formula; symmetry; case; functional; work function φ [eV]
Tc-Be compound TcBe3; Pm-3m, no. 221; (110) face; DFT (r2SCAN); 4.89
Fe5AlSi4; P4/mmm; (112) surface, no spin; DFT (r2SCAN); 4.84
In4As3Te; I-42m, no. 121; (102) face; r2SCAN+rVV10; 4.07
BaMgZn4; P6/mmm; (10-13) surface; DFT (r2SCAN); 2.79
HfTi2Nb3; C2/m; (30-1) surface; DFT (PBEsol); 4.43
Mg6CBi2; Fm-3m, no. 225; (331) face; DFT (r2SCAN); 3.30
V-Mn-Co-Ga compound V2Mn5Co2Ga3; Immm, no. 71; (010) face; DFT (r2SCAN); 4.56
Hf-Nb-Mo compound HfNb4Mo; Pmma, no. 51; (101) face; DFT (r2SCAN); 3.79
Th3RuAsO5; P4/nmm; (102) surface; DFT (r2SCAN); 2.76
La-In-Bi compound LaInBi2; P2_1/m, no. 11; (110) face; DFT (r2SCAN); 3.73
BaRe2Si2; Fddd; (111) surface; DFT (r2SCAN); 2.79
Pd3Pt2In3; Cmmm; (100) surface; DFT (r2SCAN); 4.18
Ba-Ag compound BaAg8; Cmcm, no. 63; (011) face; DFT (r2SCAN); 3.60
Y-Tc-Ru compound YTcRu; Cmcm, no. 63; (112) face; DFT (r2SCAN); 3.33
titanium nitride Ti4N5; I4/m, no. 87; (100) face; DFT (r2SCAN); 4.30
tungsten molybdenum boride W2MoB6; Cmcm, no. 63; (310) face; DFT (r2SCAN); 4.36
BaAu2; P6/mmm; (20-21) surface; r2SCAN+rVV10; 3.24
bismuth antimonide Bi2Sb; I4/mmm, no. 139; (105) face; r2SCAN+rVV10; 4.13
Fe2Al2SiB6; Cmmm, no. 65; (101) face; DFT (PBEsol); 4.38
nickel gallium hydride Ni3GaH; Pm-3m, no. 221; (111) face, non-spin-polarized; DFT (r2SCAN); 5.02
praseodymium osmium boride PrOs4B4; P4_2/n, no. 86; (100) face; DFT (r2SCAN); 5.09
Fe-Ir compound FeIr8; I4/mmm, no. 139; (100) face; DFT (r2SCAN); 4.93
HfZrRuPtSb2; Pmm2, no. 25; (010) face; DFT (r2SCAN); 3.85
SbBr4; Fd-3m, no. 227; (511) face; r2SCAN+rVV10; 5.93
Ca-Pd compound CaPd5; P6/mmm, no. 191; (10-13) face; DFT (r2SCAN); 4.39
iridium indium boride Ir3InB; Pm-3m, no. 221; (111) face; DFT (r2SCAN); 5.29
Ta-Tc compound TaTc; Pm-3m, no. 221; (100) face; DFT (r2SCAN); 3.12
palladium indium sulfide Pd3In2S2; R-3m, no. 166; (0001) face; DFT (r2SCAN); 4.80
lanthanum gallium germanide La2GaGe2; C2/m, no. 12; (112) face; DFT (r2SCAN); 3.64
magnesium tantalum nitride MgTaN2; I4_1/amd, no. 141; (001) face; DFT (r2SCAN); 2.63
vanadium sulfide V4S7; P-3, no. 147; (12-32) face; DFT (r2SCAN); 5.54
Li2CaB3; Cmcm; (100) surface; r2SCAN+rVV10; 3.15